With GGA-PBEsol, we obtain for the (10-11) surface of SrRu2O6 (P63/mcm) (8.3 Å film) a mean distance to the nearest neighbour of 1.902 Å, a distance between the film's outermost nuclei of 8.884 Å and a shortest distance between two atoms of 1.715 Å.
With HSE, we obtain for a cadmium dopant on a gallium site (site 1 of 5) in Ga5In4Zn (P1, #1) (1 in every 15 substituted) a substitution energy of 0.21 eV.
Calculations on a neutral vacancy on the indium sublattice in BaIn2Y (P4/mmm, #123) (32-atom simulation cell, with respect to the elemental phases) with r2SCAN+SOC (remark: doubtful: it includes the strain energy of another functional's geometry) yield a formation energy of 1.40 eV.
With r2SCAN+rVV10, we obtain for the (110) Cd3Te4Zn surface (Pmc2_1, #26) (8.6 Å thick film) a calculated band gap of 1.91 eV.
Calculations on Al substituting for Pt in BaPt (P63/mmc) (6.25% Al) with r²SCAN (remark: doubtful) yield a net spin moment of the cell of 0.003 μB and a largest spin moment on one atom of 0.000 μB.
With HSE12, we obtain for the (100) surface of Co2NiAl5 (I4mm) (7.9 Å film) a calculated band gap of 0.00 eV.
Calculations on a magnesium dopant on an aluminum site in AlCNb2 MAX phase (P6_3/mmc, #194) (x_Mg = 25%) with BEEF-vdW yield a density of states within about 0.4 eV of the Fermi level of 0.445 states/eV per atom.
Calculations on a film, in (10-10) orientation, of In3PtSn2Y3 (≈13-Å-thick layer with the outermost Sn substituted by Si, indices in the ordered crystal's lattice basis) with GGA-PBEsol yield a density of states within about 0.2 eV of the Fermi level of 0.401 states/eV per atom.
Calculations on an iron dopant on a cobalt site in CoCrP2 (P2_1/m, #11) (x_Fe = 25%) with r2SCAN+rVV10 yield a density of states within about 0.4 eV of the Fermi level of 0.677 states/eV per atom.
With GGA-PBEsol, we obtain for the (010) surface of Ru5Rh (Cm) (8.1 Å film) a work function of 4.54 eV.
Calculations on GeV6W (Pm-3, #200) with GGA-PBEsol yield a density of states within about 0.4 eV of the Fermi level of 0.926 states/eV per atom.
With HSE, we obtain for the (100) AgSe2Y surface (P-42_1m, #113) (16.6 Å thick film) an ionization energy of 6.38 eV.
Calculations on Cm3CdO4 (R-3m, #166) with HSE12 yield a largest spin moment on one atom of 6.573 μB.
Calculations on a sulfur dopant on a bromine site in Ba2Br2HgO2 (C2/m, #12) (1 in every 8 substituted) with PBEsol0 yield a calculated gap between filled and empty levels of 2.546 eV, a net spin moment of the cell of 1 μB and a largest spin moment on one atom of 0.702 μB.
Calculations on Gd substituting for Sr in SrCuO2 (Cmcm) (1 in 8) with r²SCAN yield a density of states within about 0.4 eV of the Fermi level of 0.227 states/eV per atom, a spin polarisation near the Fermi level of -3.26 %, a net spin moment of the cell of 6.96 μB and a largest spin moment on one atom of 6.755 μB.
With HSE, we obtain for V2MoSi (Ama2) a calculated band gap of 0.00 eV.
Calculations on the (100) Br5Cs2MoO surface (I4mm, #107) (7.5 Å thick film) with HSE yield a surface energy of 0.07 J/m².
Calculations on the (110) Co3In2O8 surface (C2/m, #12) (9.9 Å thick film) with r²SCAN yield a mean distance to the nearest neighbour of 1.884 Å, a distance between the film's outermost nuclei of 8.853 Å and a shortest distance between two atoms of 1.721 Å.
With SevenNet-0 (machine-learned potential), we obtain for a neutral vacancy on the potassium sublattice in BiK4O12Ta3 (Im-3m, #229) (40-atom simulation cell, with respect to the elemental phases) a formation energy of 3.81 eV.
Calculations on AlAs2Ga5P4 (Cm, #8) with GGA-PBEsol yield a lowest optical phonon at the zone centre (negative if imaginary) of 70.80 cm⁻¹.
Calculations on FeMn3 (P6_3/mmc, #194) with GGA-PBEsol yield a lattice constant a of 4.899 Å, a lattice constant c of 3.915 Å, a density of 9.005 g/cm³, a mean distance to the nearest neighbour of 2.412 Å and a shortest distance between two atoms of 2.410 Å.
Calculations on a gold dopant on a magnesium site in CdMg2S2Se (Cmc2_1, #36) (1 in every 12 substituted) with HSE yield a calculated widest gap near the Fermi level of 1.750 eV, a calculated gap between filled and empty levels of 0.895 eV, a net spin moment of the cell of 1 μB and a largest spin moment on one atom of 0.271 μB.
With HISS, we obtain for the (110) MoO4Zn surface (P2/c, #13) (10.8 Å thick film) an ionization energy of 9.89 eV.
With rev-vdW-DF2, we obtain for ClScTe (Pmmn, #59) a volume of 28.4 Å³ per atom.
With GGA-PBEsol, we obtain for a scandium dopant on a hafnium site in B2BaHfO6 (R-3, #148) (1 in every 4 substituted) (remark: doubtful: the moment doesn't fit the electron count, so bands are partly filled on this k-mesh) a calculated widest gap near the Fermi level of 4.668 eV and a calculated gap between filled and empty levels of 0.000 eV.
With HSE, we obtain for the (10-10) surface of Ca3ZnAl3Ge2 (P-62m) (12.1 Å film) a calculated band gap of 0.00 eV.
Calculations on Al7P6Sb (R3, #146) with r²SCAN yield a lattice constant a of 10.42 Å and a lattice constant c of 9.653 Å.
Calculations on Co4Fe2Pd3Pt3 (Cm, #8) with SevenNet-l3i5 (machine-learned potential) yield a volume of 13.7 Å³ per atom.
Calculations on the (110) surface of HfZrCoNi (Amm2) (7.6 Å film) with vdW-DF2 (remark: doubtful: it includes the strain energy of another functional's geometry) yield a surface energy of 1.63 J/m².
Calculations on Al3CoSc2 (P6_3/mmc, #194) with AM05 yield a density of states within about 0.4 eV of the Fermi level of 0.771 states/eV per atom.
Calculations on a gold dopant on a platinum site (8-fold site) in AsPt3Y (I4mm, #107) (1 in every 15 substituted) with HSE yield a density of states within about 0.4 eV of the Fermi level of 0.349 states/eV per atom.
Calculations on Hg substituting for Sc in SrSc2O4 (Fd-3m) (1 in 8) with DFT-LDA yield a net spin moment of the cell of 0.971 μB and a largest spin moment on one atom of 0.189 μB.